First-principles data

Task: estimate the r2SCAN result for orthorhombic MgScGe [No. 62].
Answer: magnetic moment per atom 0.14 μB/atom

Task: estimate the r2SCAN result for Rb2OsO4 [P-62m].
Answer: magnetic moment per atom 0.29 μB/atom